Q: What does transition-state theory on r2SCAN+rVV10 give for MoOCl4 adsorbed on bare TiN(100) slab (1.16 nm² cell) (remark: not checked against measurements; the adsorbed molecule has a nearly broken bond)?
A: The Arrhenius E_des for intact molecular desorption at 250 °C is 6.02 eV, the log10(A_des / s⁻¹) for molecular desorption at 250 °C is 18.5, the base-10 logarithm of the rate constant for desorption of the intact molecule in s⁻¹ at 150 °C is -53.1, the base-10 logarithm of the rate constant for desorption of the intact molecule in s⁻¹ at 250 °C is -39.4, the base-10 logarithm of the rate constant for desorption of the intact molecule in s⁻¹ at 350 °C is -30.1 and the base-10 logarithm of the rate constant for desorption of the intact molecule in s⁻¹ at 450 °C is -23.4.

Q: What does DFT-r2SCAN give for interstitial Co in NbC [Fm-3m] (remark: not checked against measurements)?
A: The solution energy of Co relative to bulk Co is 3.81 eV.

Task: estimate the rev-vdW-DF2 result for the reaction Mo(Cp)* + H* → Mo* + CpH* on Si-terminated Mo3Si(110) (remark: this method missed its lab check; a lower minimum lies just before the saddle; only an estimate, as no saddle converged).
Answer: activation barrier from reactants adsorbed at infinite separation 2.78 eV

Task: estimate the ωB97M-V//r2SCAN+rVV10 with a CCSD(T) cluster correction result for the etch step (*O)SiF3 + HF(g) + HF(g) → *OH + HF(g) + SiF4(g) (HF breaking the last Si-O back bond, with a second HF as the proton's relay; once the site has reacted with 2 HF) on amorphous SiO2 with 4.1 OH per nm² (at a site where one Si atom starts bonded to F at 1.57, F at 1.57, F at 1.57, O at 1.59 Å, 1.45 nm² cell) (remark: r2SCAN+rVV10 missed its lab check on barriers; a higher saddle may lie on the way; a lower path may exist; one patch of a glass that a learned potential made; one site of one small amorphous model; the surface is metastable, as it has a lower form).
Answer: activation energy from the adsorbed state 1.50 eV, transition state energy with respect to the separated reactants 0.32 eV, energy barrier of the back reaction from the adsorbed products 0.98 eV and max_(i<j) (Ej − Ei) along the reaction path, including desorption 1.50 eV

Task: estimate the DFT-PBEsol result for the Zr adatom on Al-terminated D023 Al3Zr(001) (ideal cut, lowest-energy termination) (remark: not checked against measurements; its lowest form is Zr on Al's site plus Al adatom; this ideal face wouldn't be stable in equilibrium).
Answer: E_f^eff at 300 °C (relative to stoichiometric bulk) 1.18 eV

Q: What does HISS + transition-state theory with a kT/h prefactor give for oxygen vacancy near the a-Al2O3/a-In3GaZn2O8 interface (0.4 Å into the amorphous In3GaZn2O8 from interface 1, total charge +2, reaction: H in the O vacancy + H on a nearby anion → the vacancy + H2) (remark: one path at one site in one model; not checked against measurements)?
A: The base-10 logarithm of the zero-point-corrected forward rate in s⁻¹ at 125 °C is -1.2, the base-10 logarithm of the zero-point-corrected forward rate in s⁻¹ at 400 °C is 4.8, the log10 of the ZPE-corrected reverse rate constant in s⁻¹ at 125 °C is 6.0 and the log10 of the ZPE-corrected reverse rate constant in s⁻¹ at 400 °C is 9.1.

Task: estimate the PBE0-D3(BJ)//ωB97X-D3(BJ) result for gaseous AuBr (name: gold monobromide) (remark: not checked against measurements).
Answer: vertical electron affinity 2.00 eV, EA_adiab 2.11 eV and vertical detachment energy (VDE) of the anion 2.31 eV

Q: What does rev-vdW-DF2//r2SCAN+rVV10 give for the etch step F2(g) → F (on a further Si and a further Si) + F (on the site's own Si), with the surface's Si-Si parted (the first reaction of F2 near the Si-Si back bond of (*Ge)(*Si)SiF2; once the site has reacted with 1 F2; Ge in place of one of the site's Si neighbours) on F-terminated Si(100)-(2×1) (one F per dimer atom) (1.18 nm² cell) (remark: not checked against measurements)?
A: The energy of adsorption before reaction (negative = favourable) is -0.12 eV and the energy of the product state with respect to the non-interacting reactants is -5.81 eV.

Q: What does LAK on r2SCAN geometries give for a Zn atom (neighbours O at 1.89, 1.96 and 2.06 Å; H at 1.63 Å; nearest metal Zn at 2.79 Å; 1.63 Å from the defect) at interstitial H (charge 0; as H on metal; nearest metals Zn at 1.6 Å, Zn at 1.8 Å, Zn at 2.4 Å, Zn at 3.2 Å and Zn at 3.3 Å) in amorphous In-Ga-Zn oxide (In:Ga:Zn = 5:1:6) (remark: a learned potential made the glass; the structure isn't a minimum in HSE06; this form is never the stable one in HSE06)?
A: The integrated s spin density within the atom's PAW sphere is 0.007 electrons, the atomic p spin population (PAW sphere) is 0.024 electrons and the net spin of d character in the atom's projector augmented-wave sphere is 0.024 electrons.

Q: What does transition-state theory on optB88-vdW//r2SCAN+rVV10 give for the reaction AcOH → OAc* + H* (by O-H scission, with further changes of bonds; AcOH = acetic acid) on clean (001) surface of C54-type TiSi2 (1.57 nm² cell, gas at 10 Pa) (remark: r2SCAN+rVV10 missed its lab check on sticking probabilities; includes a rearrangement of the surface; its electronic state is in doubt; other bonds change too; the slab has a lower form)?
A: The activation energy of the reaction from the adsorbed state, from the local Arrhenius slope at 250 °C is 0.69 eV and the log10 k_fwd (k_fwd in s⁻¹, adsorbed reactant) at 250 °C is 6.4.

Task: estimate the r2SCAN-D4//ωB97X-D3(BJ) result for the gas-phase dissociative electron attachment e⁻ + IrCp(C2H4)(CO) → Ir(C2H4)(CO)⁻ + Cp (remark: not checked against measurements).
Answer: thermodynamic threshold (T = 0 K) 2.29 eV

Task: estimate the PBE0-D3(BJ)/SMD//B3LYP-D4 result for acid hydrolysis of the Si–N bond in the SiCN cluster model Si(OH)3-NHSi(CH3)3 by aqueous H3O⁺ (3 further explicit waters, etchant at 1 mol/L, associative path) (remark: this method missed its lab check).
Answer: ΔG(separated reactants → reactant complex) at 25 °C -4.5 kJ mol⁻¹, ΔG(INT) vs. separated reactants (adduct, 25 °C) 16.2 kJ mol⁻¹, ΔG(TS2, Si–N cleavage + 2 H transfers) vs. separated reactants at 25 °C 36.9 kJ mol⁻¹ and free energy of the product complex with respect to the isolated reactants at 25 °C -60.2 kJ mol⁻¹

Task: estimate the r2SCAN on r2SCAN+rVV10 geometries result for a surface W atom (bonded to 10 W, and to 2 C of the adsorbate; 0.1 Å above the adsorbate-free surface's top heavy atom; one of 2 alike) beside intact adsorbed PhSH on clean W(110) (coverage 0.88 per nm²) (remark: at best metastable, as a reacted form is lower).
Answer: ground-state Bader charge of W 0.27 e, QTAIM charge of W in the presence of the core hole, including the hole's charge -0.32 e and CLS_max − CLS_min for W 4f7/2 over like atoms (initial state) 0.10 eV

Task: estimate the RPBE//rev-vdW-DF2 result for AlH3F_ads + RuOF3_ads → RuHOF3_ads + AlH2F_ads over Ru(0001) (remark: this method puts whole depositions too far uphill).
Answer: energy of reaction with all species adsorbed separately 0.55 eV

Task: estimate the r2SCAN ΔSCF on HSE06 geometries result for a Hf atom (bonded to 7 O at 2.04 to 2.29 Å; 6.4 Å into the orthorhombic Hf0.5Zr0.5O2 from the interface) in a stack of Hf0.5Zr0.5O2 (orthorhombic, (100) orientation) on Al2O3 (amorphous) (remark: atoms' shifts narrowly missed their lab check; one small model of the interface; the alloy is an ordered stand-in; the frozen core made Hf's shifts 21% too large in test molecules).
Answer: Hf 4f core-level shift relative to the mean binding energy inside orthorhombic Hf0.5Zr0.5O2 0.01 eV

Task: estimate the LAK with a full core hole on r2SCAN geometries result for an O atom (neighbours Zn at 1.98 Å (which has 4 O), In at 2.14 Å (6 O), In at 2.23 Å (6 O), In at 2.24 Å (6 O)) in non-crystalline In–Ga–Zn oxide with [In]:[Ga]:[Zn] = 3:1:2 (defect-free, quenched sample 2, 1 eV broadening, energy scale calibrated to ZnO's measured peak) (remark: such values missed their lab check; a learned potential made the glass).
Answer: onset energy of the oxygen K-edge NEXAFS spectrum at the 0.25 Mb level 531.71 eV, E_centroid (O K-edge XAS, 528–548 eV) 538.34 eV, energy of the 1st of 4 peaks in the oxygen K-edge X-ray absorption spectrum 533.3 eV, photon energy of O K-edge absorption peak 2 of 4 536.7 eV, oxygen K-edge NEXAFS peak position (3rd peak out of 4) 540.2 eV and O K-edge XANES peak energy (peak 4 of 4) 545.3 eV

Q: What does PBE0-D3(BJ)//ωB97X-D3(BJ) give for the gas-phase dissociation Ni(NMe2)2 → Ni(NMe2) + NMe2 (remark: not checked against measurements; a ground state's spin is unsure)?
A: The bond dissociation energy at 0 K is 2.89 eV.

Q: What does DFT (LDA) give for Pca21-phase ZrO2 doped with 3.12% Ga and 3.12% Sc (cation-site basis) and containing 1.56% compensating O vacancies (O-site basis) (stress-free, one quasi-random Zr30GaScO63 cell, uniform polarization reversal with the polar and spacer layers swapping roles) (remark: not checked against measurements)?
A: The polarisation switching barrier is 35.9 meV per formula unit, the energy difference between the reversed and initial states at fixed dopant positions is 22.5 meV per formula unit and the half the switched polarization along c is 50.1 μC/cm2.

Task: estimate the PBE0-D3(BJ)/SMD//B3LYP-D4 with no outer waters result for the aqueous conversion of [NiCl4(H2O)2]²⁻ (octahedral, triplet) to [NiCl4(H2O)]²⁻ (square pyramidal, triplet) (balanced by liquid water) (remark: not checked against measurements; a species may have a lower form).
Answer: ΔG⦵ at 25 °C -9.1 kJ mol⁻¹

Task: estimate the rev-vdW-DF2 result for HfBr2 adsorbed on Hf/N-terminated HfN(100) (remark: this method missed its lab check).
Answer: reaction energy of formation from solid hafnium, gaseous HBr and gaseous H2 -4.29 eV

Task: estimate the a collision-limit estimate on ωB97M(2)//PBE0-D3(BJ) result for the gas-phase reaction Ca(triaz)2 → Ca(triaz) + triaz (triaz: 1,3-diisopropyltriazenido) (remark: not checked against measurements).
Answer: maximum possible log10 k∞ at 200 °C, k∞ in s⁻¹ -25.9, maximum possible log10 k∞ at 300 °C, k∞ in s⁻¹ -17.7 and maximum possible log10 k∞ at 400 °C, k∞ in s⁻¹ -12.0

Q: What does scalar-relativistic LDA give for a free pair of neutral chromium and cesium atoms (lowest electronic state found, head-on collision, by centre-of-mass energy) (remark: not checked against measurements)?
A: The internuclear separation at closest approach for E = 1000 eV is 0.617 angstrom and the internuclear separation at closest approach for E = 3000 eV is 0.4404 angstrom.

Task: estimate the DFT-r2SCAN result for an O atom (bonded to 1 In and 3 Zn; 3.87 Å from the defect) at interstitial H (charge -1; as a hydroxyl; nearest metals In at 2.6 Å, In at 2.6 Å, Zn at 2.7 Å, In at 2.7 Å and Zn at 2.7 Å) in amorphous In-Zn oxide (In:Zn = 1:1) (remark: not checked against measurements; a learned potential made the glass; the structure isn't a minimum in HSE06; it may ionize in a larger cell; metals trap two of the electrons, and in HSE06 such forms are almost never as stable as charge +1; includes a lasting rearrangement of the glass; without the cell's charged background, about 0.2 eV higher per unit of positive charge; with the core hole its sign may differ).
Answer: initial-state O 1s binding energy relative to the average for oxygen in the defect-free film -0.28 eV and initial-state oxygen 1s core-electron binding energy minus that of the same atom without the defect -0.46 eV

Q: What does harmonic transition-state theory on rev-vdW-DF2 give for the reaction Co(Cp)* + H* → Co* + CpH* on Al/Co-terminated CoAl(110) (remark: this method missed its lab check on barriers; the program warned about an electronic state; the saddle is only one stage's, and another may be higher; the barrier may be too low, as DFT didn't follow the whole path; DFT didn't follow the whole path)?
A: The common logarithm of the rate constant of the back reaction in s⁻¹ per site, at 300 °C and unit coverages is 3.9.